First-principles data

Crystal; Symmetry; Method; Shear modulus μ [GPa]; Young modulus [GPa]
LiLaBi; P63/mmc; r2SCAN+rVV10; 30; 74